Within PBEsol, trigonal Ir₂Pt (P-3m1) is found to have a volume per atom of 14.4 Å³/atom. Rb2NaIrCl6 (I4/m) was studied in PBEsol, where its cell parameter a equals 7.065 Å, its lattice parameter c equals 10.25 Å, its crystal density equals 3.886 g/cc and its average nearest-neighbor distance equals 2.575 Å. Within r2SCAN, K4SSe (P4/mmm) is found to have a cell parameter a of 5.334 Å, a lattice parameter c of 7.555 Å, a crystal density of 2.066 g/cc and an average nearest-neighbor distance of 3.248 Å. Within PET-OMat-S (machine-learned potential), rhombohedral In₄ZnN₄S (R3m) is found to have a formation enthalpy of -0.11 eV per atom. trigonal CGeSi₄ (P3m1) was studied in r2SCAN, where its volume per atom equals 17.1 Å³/atom. Within vdW-DF3-opt2, Cs2H2FCl3 (Fmm2) is found to have a volume per atom of 26.9 Å³/atom. Within PBEsol, trigonal ZnAgLaSb₂ (P3m1) (remark: doubtful: the cell is unstable against strain in DFT) is found to have a C11 of 105.4 GPa, a C12 of 44.04 GPa, a C13 of 43.01 GPa, a C33 of 93.00 GPa and a C44 of -27.70 GPa. tetragonal Cu₄NiRh₂ (I4/mmm) (on the lattice of Rh2NiZn4) was studied in HISS, where its net magnetic moment μ equals 0.36 μB/atom.